Simulation summary

| formula | case | theory | remark | result |
|---|---|---|---|---|
| adsorbed NH3 on a ruthenium (0001) surface already covered with 1.3 ethylbenzene molecules per square nanometer | 1.59 nm² cell, PhEt: ethylbenzene | rev-vdW-DF2 | - | q_ads (Bader) 0.10 e; adsorbate-induced work function change -0.33 eV; ω_max of the adsorbate (harmonic) 3423 cm^-1 |
| MoO2I2 adsorbed on Mo(110) with an C precoverage of 8.9 nm⁻² | in-plane cell area 1.12 nm² | rev-vdW-DF2 | the surface itself rearranges; the layer rearranges into a higher form than its reference, and a lower one may exist; it may split as it lands; the layer has a lower arrangement that the search missed; may include a further rebuilding of the surface | q_ads (Bader) -1.87 e; adsorbate-induced work function change -0.47 eV; ω_max of the adsorbate (harmonic) 607 cm^-1 |
| ring-C6 adsorbed on Rh(111) | ring-C6: a ring of bare carbon atoms | rev-vdW-DF2 | - | q_ads (Bader) -0.94 e; work-function difference between the surface with and without the adsorbate, one adsorbate per 1.01 nm² -0.01 eV; ω_max of the adsorbate (harmonic) 1149 cm^-1 |
| XeF2 adsorbed on amorphous SiO2 with 4.1 Si-CH3 per nm² | coverage 0.69 per nm², intact | r2SCAN+rVV10 | one small patch, and a learned potential made the glass; at best metastable, as a reacted form is lower in r2SCAN+rVV10 | adsorbate net charge from Bader analysis -0.02 e; adsorption-induced vacuum level shift 0.08 eV |